{"formula": "rearranged form of bare monoclinic HfO2(001), then modified (O replaced by S: 11.4 per nm²)", "case": "recoil ejection of Hf from the surface, kick along the outward normal to the Hf atom, which has 2 Hf-O and 5 Hf-S bonds to the surface and lies 1.36 Å below the highest atom, 1.06 nm² cell at 0 K, one trajectory after a recoil of 21.3 eV", "xc": "r2SCAN molecular dynamics", "outgoing polar angle θ_out of HfS₂ at the point of escape [°]": 50, "E_trans,∥(HfS₂) on clearing the surface [eV]": 0.77, "E_kin (rot. + vib.) of the outgoing HfS₂ as it escapes the surface [eV]": 4.19, "slab kinetic energy as HfS₂ clears the surface [eV]": 2.97, "largest slab-atom displacement at the moment the ejected HfS₂ comes clear [angstrom]": 1.51}
{"formula": "HCl-modified (5.2 nm⁻²) reconstructed a-InGaZnO₄ surface with OH", "case": "recoil ejection of ZnCl from the surface, single trajectory, 4.243 eV kick to the whole ZnCl group along the outward normal (1 Zn-O and 2 Zn-Cl surface bonds, Zn 1.47 Å below the topmost atom), 1.16 nm² surface cell at 0 K", "xc": "r2SCAN molecular dynamics", "remark": "a learned potential made the glass", "outgoing polar angle θ_out of ZnCl₂ at the point of escape [°]": 45, "E_trans,∥(ZnCl₂) on clearing the surface [eV]": 0.31, "E_kin (rot. + vib.) of the outgoing ZnCl₂ as it escapes the surface [eV]": 0.40, "slab kinetic energy as ZnCl₂ clears the surface [eV]": 0.67, "largest slab-atom displacement at the moment the ejected ZnCl₂ comes clear [angstrom]": 0.63}
{"formula": "(111)-oriented Si slab with one Si-H bond per top atom, to which 1.7 HF per nm² is then added", "case": "recoil ejection of Si from the surface, kick along the outward normal to the Si atom and not to its ligands, which has 1 Si-Si, 2 Si-F and 1 Si-H bonds to the surface or its ligands and lies 0.65 Å below the highest atom, 1.15 nm² cell at 0 K, one trajectory after a recoil of 5.19 eV", "xc": "r2SCAN molecular dynamics", "remark": "may be off, as the trajectory didn't conserve energy well", "outgoing polar angle θ_out of SiHF₂ at the point of escape [°]": 18, "E_trans,∥(SiHF₂) on clearing the surface [eV]": 0.04, "E_kin (rot. + vib.) of the outgoing SiHF₂ as it escapes the surface [eV]": 1.63, "slab kinetic energy as SiHF₂ clears the surface [eV]": 0.17, "largest slab-atom displacement at the moment the ejected SiHF₂ comes clear [angstrom]": 0.14}
{"formula": "initially clean W(110) with 28.3 H atoms added per nm²", "case": "recoil ejection of WH from the surface, WH launched outward along the surface normal as a whole with 11.28 eV, one trajectory, 10 W-W and 4 W-H bonds to the substrate, W 1.73 Å under the highest atom, 0.85 nm² surface cell, 0 K", "xc": "r2SCAN molecular dynamics", "outgoing polar angle θ_out of WH₄ at the point of escape [°]": 46, "E_trans,∥(WH₄) on clearing the surface [eV]": 0.32, "E_kin (rot. + vib.) of the outgoing WH₄ as it escapes the surface [eV]": 0.40, "slab kinetic energy as WH₄ clears the surface [eV]": 2.05, "largest slab-atom displacement at the moment the ejected WH₄ comes clear [angstrom]": 3.20}
{"formula": "initially bare Al(111), then modified (added Cl: 14.5 per nm²)", "case": "recoil ejection of AlCl from the surface, kick along the outward normal to the group fragment of 1 Al and 1 Cl as a whole with ligands that it shared with its neighbours, which has 8 Al-Al and 1 Cl-Al bonds to the surface and whose Al lies 5.68 Å below the highest atom, 0.83 nm² cell at 0 K, one trajectory after a recoil of 11.31 eV", "xc": "r2SCAN molecular dynamics", "outgoing polar angle θ_out of Al₄Cl₁₀ at the point of escape [°]": 16, "E_trans,∥(Al₄Cl₁₀) on clearing the surface [eV]": 0.06, "E_kin (rot. + vib.) of the outgoing Al₄Cl₁₀ as it escapes the surface [eV]": 2.90, "slab kinetic energy as Al₄Cl₁₀ clears the surface [eV]": 0.55, "largest slab-atom displacement at the moment the ejected Al₄Cl₁₀ comes clear [angstrom]": 0.61}